DFT results

reaction Rh(C2H4)2(Cp)* → Rh(cyclo[CCHCHCHCH])(C2H4)2* + H* on Rh(111) precovered with 5.1 H per nm², periodic surface cell of 1.57 square nanometres
functional: harmonic transition-state theory on optB88-vdW//rev-vdW-DF2
remark: the same calculation in rev-vdW-DF2 missed its lab check on clean surfaces' barriers; may be too fast, as any rise to the separated fragments isn't counted
decadic logarithm of the forward rate coefficient in s⁻¹ at 200 °C: 8.1
decadic logarithm of the forward rate coefficient in s⁻¹ at 300 °C: 9.0
decadic logarithm of the forward rate coefficient in s⁻¹ at 400 °C: 9.6

the reaction N(CH3)3* → CH3N(CH2)CH3* + H* on Al/Sc-terminated Al3Sc(111)
functional: harmonic transition-state theory on rev-vdW-DF2
remark: this method missed its lab check on barriers
decadic logarithm of the forward rate coefficient in s⁻¹ at 200 °C: 1.7
decadic logarithm of the forward rate coefficient in s⁻¹ at 300 °C: 3.7
decadic logarithm of the forward rate coefficient in s⁻¹ at 400 °C: 5.1
log10 of the reverse rate constant in s⁻¹ at 300 °C, per site at unit coverages: 2.8
log10 of the fraction of gas-phase collisions with the surface that lead to reaction at 300 °C: -4.5